First-principles data

With r2SCAN+rVV10, we obtain for Cs$_{3}$BaCd$_{2}$Cl$_{9}$ (cesium barium cadmium chloride) (P$\bar{3}$m1, #164) a Ba-site V$_{zz}$ of -5.89 ×10²¹ V/m², a Ba-site field-gradient asymmetry parameter of 0.00, a magnitude of C$_{Q}$(Ba) of 33.6 MHz, a highest ν$_{NQR}$(Ba) of 16.8 MHz, a Cd-site V$_{zz}$ of 0.41 ×10²¹ V/m² and a Cd-site field-gradient asymmetry parameter of 0.00.
Calculations on LuAsP$_{4}$ (P2$_{1}$/m, #11) with r2SCAN yield a mean atomic volume of 20.3 Å3/atom.
With r2SCAN, we obtain for Sr$_{2}$Al$_{2}$Si$_{3}$ (strontium aluminum silicide) (C2/m, #12) a reflectivity (450 nm) of 44 %, a reflectivity (550 nm) of 43 %, a reflectivity (633 nm) of 41 % and a reflectivity (650 nm) of 41 %.
Calculations on Sc2MgAu2 (P4/mbm) with r2SCAN yield a Sc-site V$_{zz}$ of 2.66 ×10²¹ V/m², a Sc-site field-gradient asymmetry parameter of 0.15, a magnitude of C$_{Q}$(Sc) of 14.2 MHz, a highest ν$_{NQR}$(Sc) of 3.03 MHz, a Mg-site V$_{zz}$ of 1.97 ×10²¹ V/m² and a Mg-site field-gradient asymmetry parameter of 0.00.
Calculations on C$_{2}$H$_{8}$CdN$_{4}$O$_{8}$Re$_{2}$S$_{2}$ (P$\bar{1}$, #2) with r2SCAN+rVV10 yield a number of electrons in occupied 3p states per S atom of 4.5 and an occupied S 3p band center relative to the valence band maximum of -1.70 eV.
Calculations on CaMg$_{6}$Zr intermetallic (P4/mmm, #123) with r2SCAN yield a ΔE$_{f}$ of 0.01 eV per atom.
With r2SCAN, we obtain for Nb6CS2 (P21/c) a maximum ρλ over the transport axes of 28.9 ×10⁻¹⁶ Ω m².
Calculations on BaIrAuGa$_{2}$ intermetallic (P4/mmm, #123) with r2SCAN yield an Im ε$_{inter}$ at ħω = 3 eV of 13 and an Im ε$_{inter}$ at ħω = 5 eV of 8.5.
Calculations on RaTc$_{2}$P$_{2}$ (radium technetium phosphide) (I4/mmm, #139) with HSE06 yield a max abs(m) in Tc atomic spheres of 0.34 μ_B.
With r2SCAN+rVV10, we obtain for SrPt$_{4}$Bi$_{12}$ intermetallic (Im$\bar{3}$, #204) a g(E$_{F}$) of 0.51 per eV per atom.
With r2SCAN, we obtain for Ba$_{3}$SrNi intermetallic (Pm$\bar{3}$m, #221) a 11 component of the elastic stiffness tensor in Voigt notation of 24.6 GPa, a 12 component of the elastic stiffness tensor in Voigt notation of 9.5 GPa and a 44 component of the elastic stiffness tensor in Voigt notation of 10.0 GPa.
With r2SCAN, we obtain for C$_{18}$H$_{10}$F$_{2}$N$_{2}$O (P$\bar{1}$, #2) a r²SCAN bandgap excluding SOC of 3.10 eV.